Computed values

GeCu2O4 (C2/c), Ti_Ge, substitution level 1/4 by r²SCAN → total spin magnetic moment of the cell 0.000 μB, maximum spin magnetic moment on a single atom 0.685 μB
YInI6, neutral I vacancy in a sheet, 32-atom cell by GGA-PBEsol → total spin magnetic moment of the cell 1 μB, maximum spin magnetic moment on a single atom 0.289 μB